DFT results

Bi2O2Se in I4/mmm, (101) surface, 11.2 Å film
functional: PBE
calculated band-gap energy: 1.34 eV

monoclinic Sb2SSeTe in P2_1/m, (010) surface, 8.1 Å film
functional: r2SCAN
calculated band-gap energy: 1.41 eV

Al<sub>2</sub>CTe in R3m, (11-20) facet, 3.6 Å film
functional: WC
calculated band-gap energy: 1.41 eV

ordered Cd<sub>0.5</sub>Zn<sub>0.5</sub>S, (11-20) surface slab, about 8 Å thick (on the ordered crystal's own axes), with Te for the outermost S
functional: HSE06@PBE
calculated band-gap energy: 3.12 eV